Simulation summary

Au incorporated on the Ag sublattice in Ca2Ag (I4/mmm) (substituted fraction x = 1/9) was studied in HSE06 hybrid DFT, where its ΔE_sub equals -1.00 eV. Within r2SCAN meta-GGA, Mo substituting for Nb (next to 8 Nb) in Nb3Ru (Fm-3m) (1 in 24) is found to have a ΔE_sub of -0.22 eV. Within PET-OMAD-S (machine-learned potential), P incorporated on the S sublattice (next to 2 Mo and 1 Ta) in a sheet of TaMoS2Se2 (substituted fraction x = 1/12) is found to have a ΔE_sub of 1.80 eV. Within PET-OMAD-S (machine-learned potential), Cl incorporated on the Te sublattice in Sc3As2Te (P6_3/mmc) (substituted fraction x = 1/8) is found to have a ΔE_sub of -0.09 eV. Sb substituting for Al in B2 IrAl (Pm-3m) (1 in 16) was studied in DFT (PBEsol), where its ΔE_sub equals 4.40 eV. Cu incorporated on the Co sublattice in TaCoAl5 (P4/mmm) (substituted fraction x = 1/4) was studied in r2SCAN+rVV10, where its ΔE_sub equals 1.17 eV. Within PET-OMat-S (machine-learned potential), Pb incorporated on the In sublattice in La3RuIn (R3c) (substituted fraction x = 1/6) is found to have a ΔE_sub of -0.26 eV. B incorporated on the C sublattice in Hf4AuC2S (P-6m2) (substituted fraction x = 1/8) was studied in PET-OMAD-S (machine-learned potential), where its ΔE_sub equals 0.90 eV. Ga substituting for In (site 2 of 2) in Mg12RhIn3 (P4/mmm) (1 in 6) was studied in DFT-LDA (remark: doubtful: it includes the strain energy of another functional's geometry), where its ΔE_sub equals 0.11 eV. Cd substituting for In (next to 4 P) in In2Ga2P3As (Cm) (1 in 8) was studied in vdW-DF (remark: doubtful: it includes the strain energy of another functional's geometry), where its ΔE_sub equals 0.65 eV. Lu incorporated on the Y sublattice in cubic Laves phase YCo2 (substituted fraction x = 1/8) was studied in r2SCAN meta-GGA, where its ΔE_sub equals -0.29 eV. Hf incorporated on the vanadium sublattice in VNbO4 (Pmma) (substituted fraction x = 1/4) was studied in r2SCAN meta-GGA (remark: doubtful), where its ΔE_sub equals -2.15 eV.